Calculated properties

HSE06 ΔSCF on r2SCAN+rVV10 geometries run on silanol-terminated SiO2 (α-cristobalite, (101) face) with 4.9 single ≡Si–OH sites per nm², C atom (in C10H24MoN3; bonded to 3 H and N; one of 2 alike) of the adsorbed product of the step O-H* + Mo(NtBu)2(NMe2)2 → O-Mo(NtBu)2(NMe2)* + HNMe2, coverage 0.61 per nm² (remark: its lab check passed, but had no case like this; the product may have lower forms) finished: core-level C 1s binding energy (from the vacuum level of the adsorbate-free surface, calibrated to one measured line) = 291.25 eV